DFT results

| crystal | symmetry | case | method | defect formation enthalpy ΔHf [eV] |
|---|---|---|---|---|
| TaNbCo4 | F-43m, cubic | point defect V_Nb^×, 24-atom cell, from the pure elements | MACE-MPA-0 (machine-learned potential) | 2.83 |
| CoPdTe4 | P2/m, monoclinic | point defect B_i^×, under -1.6% of biaxial strain in the (001) plane ({10-10} on the underlying hexagonal axes), 24-atom cell, from the pure elements | PET-OMat-S (machine-learned potential) | 2.07 |